BiSbSiO6 (space group P312) by r2SCAN → shear modulus μ 81 GPa, elastic modulus (E) 210 GPa